DFT results

* monoclinic HfO2, La–W complex (La_Hf–W_Hf), q = 0, S = 1/2, approximately C1 symmetry: HSE N↑ − N↓ summed over all Hf atoms 0.03 electrons, N↑ − N↓ summed over all La atoms 0.00 electrons, N↑ − N↓ summed over all O atoms 0.22 electrons, N↑ − N↓ summed over all W atoms 0.74 electrons